crystal  symmetry  functional  result
Ba<sub>2</sub>OsO<sub>5</sub>(OH)  Cm, #8  DFT-r2SCAN  per-atom electron population of the occupied H(1s) states 0.3; centre of gravity of the occupied H 1s states with respect to the top of the valence band -6.97 eV
Ca<sub>2</sub>Pt<sub>3</sub>Au<sub>4</sub>  Fmmm, #69  DFT-r2SCAN  per-atom electron population of the occupied Pt(5d) states 9.2; mean energy of the filled platinum 5d states measured from the Fermi level -3.04 eV; per-atom electron population of the occupied Au(5d) states 9.8; mean energy of the filled gold 5d states measured from the Fermi level -4.27 eV
Y2V4Al3N3  C2/c  DFT-r2SCAN  per-atom electron population of the occupied Y(4d) states 2.0; mean energy of the filled yttrium 4d states measured from the Fermi level -2.80 eV; per-atom electron population of the occupied V(3d) states 3.7; mean energy of the filled vanadium 3d states measured from the Fermi level -2.12 eV; per-atom electron population of the occupied Al(3p) states 2.4; mean energy of the filled aluminum 3p states measured from the Fermi level -2.97 eV
LaZr<sub>2</sub>Si<sub>4</sub>  Immm, #71  DFT-r2SCAN  per-atom electron population of the occupied Si(3p) states 2.8; mean energy of the filled silicon 3p states measured from the Fermi level -3.94 eV
V5GeB2  I4/mcm  DFT-r2SCAN  per-atom electron population of the occupied V(3d) states 3.9; mean energy of the filled vanadium 3d states measured from the Fermi level -1.78 eV; per-atom electron population of the occupied Ge(4s) states 1.3; mean energy of the filled germanium 4s states measured from the Fermi level -9.59 eV; per-atom electron population of the occupied Ge(4p) states 3.2; mean energy of the filled germanium 4p states measured from the Fermi level -3.42 eV
Ru<sub>2</sub>PtGa<sub>3</sub>  Cmmm, #65  DFT-r2SCAN  per-atom electron population of the occupied Ru(4d) states 7.5; mean energy of the filled ruthenium 4d states measured from the Fermi level -2.23 eV; per-atom electron population of the occupied Pt(5d) states 9.0; mean energy of the filled platinum 5d states measured from the Fermi level -3.85 eV; per-atom electron population of the occupied Ga(4s) states 1.0; mean energy of the filled gallium 4s states measured from the Fermi level -7.83 eV
La<sub>2</sub>Pd<sub>3</sub>Ge<sub>2</sub>  C2/m, #12  DFT-r2SCAN  per-atom electron population of the occupied La(5d) states 2.1; mean energy of the filled lanthanum 5d states measured from the Fermi level -2.31 eV; per-atom electron population of the occupied La(4f) states 0.2; mean energy of the filled lanthanum 4f states measured from the Fermi level -1.88 eV; per-atom electron population of the occupied Pd(4d) states 9.2; mean energy of the filled palladium 4d states measured from the Fermi level -3.17 eV
KAc<sub>2</sub>CuO<sub>5</sub>  P4/mbm, #127  DFT-r2SCAN  per-atom electron population of the occupied K(3p) states 5.9; centre of gravity of the occupied K 3p states with respect to the top of the valence band -12.56 eV; per-atom electron population of the occupied Cu(3d) states 9.0; centre of gravity of the occupied Cu 3d states with respect to the top of the valence band -3.39 eV; per-atom electron population of the occupied Ac(6d) states 1.1; centre of gravity of the occupied Ac 6d states with respect to the top of the valence band -2.18 eV